compound	symmetry	method	remark	formation energy [eV/atom]
PtSnSeS2	C2/m, #12	rVV10	-	-0.4
BeGeSb2	I-42d, #122	HSE06 hybrid DFT	-	0.0
Hf2ZrTa3Mn6	Cmmm, #65	r2SCAN+rVV10	-	-0.1
GeSi13	R3m, #160	r2SCAN+rVV10	-	0.0
Ta2TiWC3	R3m, #160	optB88-vdW	doubtful: it includes the strain energy of another functional's geometry	-0.6
AuGaTe2	P1, #1	r2SCAN-L	doubtful: it relaxed to a cell whose proportions differ from the given one's by over 8%	-0.2
AgAuIn2	Amm2, #38	HSE06 hybrid DFT	doubtful: it includes the strain energy of another functional's geometry	-0.1
BiSb3SeTe5	Pm, #6	vdW-DF3-opt2	-	-0.2